With MS0, we obtain for a nanosheet of monoclinic palladium(II) selenite (PdSeO3) in C2/m (3L) a directionally averaged hole effective mass (harmonic mean) of 1.789 m0.
With r2SCAN+rVV10, we obtain for trigonal Pb2SnSSe2 in P-3m1 (remark: doubtful: the gap is so narrow that the bands may be inverted) a directionally averaged hole effective mass (harmonic mean) of 0.095 m0.
With r2SCAN+D3(BJ), we obtain for a nanosheet of monoclinic tellurium disulfide (TeS2) in C2 (2L) a directionally averaged hole effective mass (harmonic mean) of 0.842 m0.
Calculations on tetragonal RbVN2 in I-42d with rMS-RPBEl (remark: doubtful) yield a directionally averaged hole effective mass (harmonic mean) of 0.414 m0.
Calculations on orthorhombic BaAu2SnSe4 in I222 with mBJ yield a directionally averaged hole effective mass (harmonic mean) of 0.649 m0.
Calculations on tetragonal CaAgAsO4 in I-4 with r²SCAN yield a directionally averaged hole effective mass (harmonic mean) of 4.787 m0.
With HISS, we obtain for rhombohedral scandium sesquitelluride (Sc2Te3) in R-3c a directionally averaged hole effective mass (harmonic mean) of 0.197 m0.
Calculations on monoclinic Hf2Zr2S7Se in Cm with r2SCAN+D3(BJ) yield a directionally averaged hole effective mass (harmonic mean) of 0.489 m0.
Calculations on rhombohedral InAl4AsSb4 in R3m with r²SCAN yield a directionally averaged hole effective mass (harmonic mean) of 0.185 m0.
Calculations on a nanosheet of triclinic Bi3Sb3S2Te7 in P1 (2L) with r2SCAN+D3(BJ) (remark: doubtful: two programs disagree under rVV10) yield a directionally averaged hole effective mass (harmonic mean) of 1.000 m0.
Calculations on Sr2MgS3 in P-3m1 with PBEsol+D3(BJ) yield a directionally averaged hole effective mass (harmonic mean) of 0.499 m0.
Calculations on monoclinic Rb2CaZn2SeS3 in Cm with HSE06 (remark: doubtful) yield a directionally averaged hole effective mass (harmonic mean) of 0.729 m0.
Calculations on monoclinic Ag2AlGaTe4 in P21 with GGA-PBEsol yield a directionally averaged hole effective mass (harmonic mean) of 0.622 m0 and a mixing energy relative to AgGaTe2 and AgAlTe2 in the P21/c structure of 1.236 meV per atom.
With rVV10, we obtain for a sheet of LuOBr in R-3m (1 layer) a directionally averaged hole effective mass (harmonic mean) of 1.213 m0.
With GGA-PBEsol, we obtain for triclinic Ba2CaB2Se2S4 in P-1 a directionally averaged hole effective mass (harmonic mean) of 0.650 m0 and a mixing energy relative to Ba2CaB2S6 and Ba2CaB2Se6 in the C2/m structure of 4.424 meV per atom.
Calculations on tetragonal AgCuAl2Se4 in I-42m with r2SCAN+D3(BJ) yield a directionally averaged hole effective mass (harmonic mean) of 0.418 m0.
Calculations on triclinic K2Sb2STe2Se in P1 with mBEEF yield a directionally averaged hole effective mass (harmonic mean) of 1.740 m0.
Calculations on trigonal RbLiPdF6 in P312 with WC (remark: doubtful) yield a directionally averaged hole effective mass (harmonic mean) of 6.055 m0.
With r²SCAN, we obtain for a nanosheet of monoclinic Mo5S3Se7 in Cm (2L) a directionally averaged hole effective mass (harmonic mean) of 1.249 m0.
Calculations on rhombohedral Sn5GeN8 in R-3m with GGA-PBEsol yield a directionally averaged hole effective mass (harmonic mean) of 0.790 m0, an arithmetic mean of the Voigt and Reuss shear moduli of 102.0 GPa, a Young's modulus E in the Hill approximation of 257.7 GPa, a frequency of the highest optical mode at Γ in the computed cell of 740.9 cm⁻¹, a mixing energy relative to Ge3N4 and Sn3N4 in the Fd-3m structure of 32.91 meV per atom and a Poisson's ratio (Voigt–Reuss–Hill average) of 0.264.
Calculations on MgAc2O4 in I4/mmm with LDA yield a directionally averaged hole effective mass (harmonic mean) of 1.482 m0.
Calculations on K4Pd2H6BrCl in Imm2 with TM (remark: doubtful) yield a directionally averaged hole effective mass (harmonic mean) of 1.065 m0.
Calculations on a nanosheet of hexagonal plumbous oxide (PbO) in P63mc (1 ML) with rVV10 yield a directionally averaged hole effective mass (harmonic mean) of 1.499 m0.
Calculations on trigonal Ga2SiGeO6 in P31m with SCAN+rVV10 yield a directionally averaged hole effective mass (harmonic mean) of 1.009 m0 and a mixing energy relative to GaGeO3 and GaSiO3 in the P-31m structure of -13.05 meV per atom.